ferroelectric orthorhombic ZrO2, substitutional vanadium impurity at the Zr site
functional: DD-RSH-CAM
remark: this method missed its lab check on levels
zero-phonon transition energy for electron capture by the q = 0 defect: 3.76 eV
E_rel (e⁻ capture at q = 0): 1.76 eV
⟨ħω⟩ (e⁻ capture, initial q = 0): 76 meV
lower-bound estimate of the Huang–Rhys parameter S for electron trapping in charge state 0: 23.2
classical barrier for electron capture by multiphonon emission at a center of charge 0: 0.57 eV
emission maximum assuming radiative electron capture by a center of charge 0: 2.00 eV